First-principles data

formula	system	method	remark	result
pristine (101) facet of anatase TiO2	C atom (bonded to H, O and 2 C) of intact adsorbed iPrOH, areal coverage of 0.86 per square nanometer	HSE06 ΔSCF on r2SCAN+rVV10 geometries	-	binding energy Eb of the carbon 1s level with respect to the vacuum level of the surface without adsorbates (calibrated to one measured line) 292.22 eV
bare Mo(110)	C atom (bonded to H, 2 C and Hf, and to Mo of the surface) of intact adsorbed Hf(MeCp)2Me(OMe), coverage 0.65 per nm²	r2SCAN ΔSCF on r2SCAN+rVV10 geometries	its lab check passed, but had no case like this; partly dissociated, with a bond stretched by over 18%; at best metastable, as a reacted form is lower	C 1s BE (vs. EF, one-point calibration to experiment) 284.74 eV
bare β-Si3N4(0001)	C atom (bonded to 3 H and C; 2.3 Å above the adsorbate-free surface's top heavy atom) of intact adsorbed SiH2(NEt2)2, coverage 0.67 per nm²	r2SCAN ΔSCF on r2SCAN+rVV10 geometries	its lab check passed, but had no case like this; the surface is metastable, as it has a lower form; partly dissociated, with a bond stretched by over 18%; at best metastable, as a reacted form is lower	binding energy Eb of the carbon 1s level with respect to the vacuum level of the surface without adsorbates (calibrated to one measured line) 289.93 eV
fluorinated ZnO(10-10) (wurtzite) with F at 11.9 per nm²	C atom (bonded to H and 2 C; one of 3 alike) of intact adsorbed pyridine, areal coverage of 0.75 per square nanometer	r2SCAN ΔSCF on r2SCAN+rVV10 geometries	its lab check passed, but had no case like this; the surface is metastable, as it has a lower form; a bond of the surface opens	binding energy Eb of the carbon 1s level with respect to the vacuum level of the surface without adsorbates (calibrated to one measured line) 291.76 eV
α-cristobalite SiO2(101) with 4.9 single silanols per nm²	C atom (in a molecule with no bond to the surface; bonded to 3 H and C) of intact adsorbed RuCpEt(CO)2, coverage 0.61 per nm²	PBEsol ΔSCF on r2SCAN+rVV10 geometries	its lab check passed, but had no case like this	binding energy Eb of the carbon 1s level with respect to the vacuum level of the surface without adsorbates (calibrated to one measured line) 290.35 eV
Al2O3(1-102) (α phase, hydroxylated, terminal OH: 4.1 nm⁻², bridging OH: 4.1 nm⁻²)	C atom (bonded to 3 H and C) of intact adsorbed acetic acid, areal coverage of 0.82 per square nanometer	PBEsol ΔSCF on r2SCAN+rVV10 geometries	a bond of the surface opens	binding energy Eb of the carbon 1s level with respect to the vacuum level of the surface without adsorbates (calibrated to one measured line) 289.96 eV
In2O3(111) (bixbyite, clean surface)	C atom (bonded to 3 H and Si; C-Si 1.88 Å) of intact adsorbed SiMe2(NMe2)2, areal coverage of 0.56 per square nanometer	PBEsol ΔSCF on r2SCAN+rVV10 geometries	its lab check passed, but had no case like this	binding energy Eb of the carbon 1s level with respect to the vacuum level of the surface without adsorbates (calibrated to one measured line) 290.19 eV
TiN(100) (clean surface)	C atom (in C4H10N; bonded to 3 H and C; one of 3 alike) of the adsorbed product of the step SiH2(NHtBu)2 → SiH2(NHtBu)* + NHtBu*, areal coverage of 0.86 per square nanometer	PBEsol ΔSCF on r2SCAN+rVV10 geometries	its lab check passed, but had no case like this; the program warned about the relaxation's electronic state; the product may have lower forms; the hole is probably overscreened in this small cell	C 1s BE (vs. EF, one-point calibration to experiment) 285.80 eV